GaBP2 (Pm), neutral Ga interstitial, 24-atom cell, from the pure elements / PBEsol+D3(BJ) (remark: doubtful: it includes the strain energy of another functional's geometry) / ΔEf: 3.75 eV
BaAl2Sn2 (P4/nmm), neutral Sn-on-Al antisite (4-fold site), 30-atom cell, from the pure elements / HSE06 (remark: doubtful: it includes the strain energy of another functional's geometry) / ΔEf: 0.11 eV
ZrCuSiP (P4/nmm) / PBEsol / near-Fermi-level density of states (DOS, window half-width ≈ 0.2 eV): 0.160 states/eV per atom
HfZrMoZn (P4mm), (110)-oriented surface, 11.9-Å-thick slab / HSE12+SOC (remark: doubtful: it includes the strain energy of another functional's geometry) / surface energy σ: 2.11 J m⁻²
In3NAsSb (Cm), (010)-oriented surface, 8.2-Å-thick slab / PET-OMat-S (machine-learned potential) / surface energy σ: 0.34 J m⁻²
Zr3Fe (Cmcm), (100)-oriented surface, 8.1-Å-thick slab / HSE06 (remark: doubtful: it includes the strain energy of another functional's geometry) / surface energy σ: 1.13 J m⁻²
Mg3Y3Zn2Al (P31m), neutral Al-on-Mg antisite, 27-atom cell, from the pure elements / rev-vdW-DF2 (remark: doubtful: it includes the strain energy of another functional's geometry) / ΔEf: -0.46 eV
MoRh3Al2 (P4/mmm), Cu substituting for Rh (13-fold site), 1 in 12 / r2SCAN+rVV10 / substitution energy: 1.54 eV
BaPtAuBi2 (P21/m), (100)-oriented surface, 10.0-Å-thick slab / r²SCAN / workfunction: 3.64 eV
rhombohedral barium bismuthate (R-3), Hf incorporated on the Ba sublattice (Hf_Ba), on 1 of 8 sublattice sites / r2SCAN+SOC / calculated HOMO-LUMO gap: 0.000 eV
VRh3Ga2 (P4/mmm) / SevenNet-l3i5 (machine-learned potential) / ΔEf: -0.60 eV per atom
HfPdZn2 (F-43m) / AM05 / near-Fermi-level density of states (DOS, window half-width ≈ 0.4 eV): 0.402 states/eV per atom
WMo2Al (P42/mmc), Ta incorporated on the W sublattice (Ta_W), on 1 of 8 sublattice sites / PBEsol / near-Fermi-level density of states (DOS, window half-width ≈ 0.4 eV): 0.410 states/eV per atom
InGa5PAs5 (P2), O incorporated on the As sublattice (O_As) (site 3 of 3), on 1 of 10 sublattice sites / BEEF-vdW / calculated HOMO-LUMO gap: 0.000 eV
Ta3AlC (Cmcm) / PBEsol / ΔEf: -0.48 eV per atom
Sr2Ca2Au (C2/m), neutral Ca monovacancy (V_Ca) (site 2 of 2), 30-atom simulation cell, with respect to the elemental phases / HSE06 (remark: doubtful: it includes the strain energy of another functional's geometry) / ΔEf: 0.81 eV